Crystal; Space group; Case; Functional; Calculated energy gap [eV]
Cd2SnMgO4; P4mm; at a pressure of 10 GPa; DFT-PBE; 0.44